(10-4)-oriented Li11Nb12O36 surface (P1, no. 1)
functional: DFT-r2SCAN
E_surf: 0.76 J m⁻²

(001)-oriented CuNb3O8 surface (P2_1/c, no. 14)
functional: DFT-r2SCAN
E_surf: 0.72 J m⁻²

(4-3-11)-oriented IrRu3Sb9Te3 surface (R3, no. 146)
functional: DFT-r2SCAN
remark: may be polar
E_surf: 0.99 J m⁻²

Au4WO5 (I-4), (100) surface
functional: r2SCAN+U
E_surf: 0.57 J m⁻²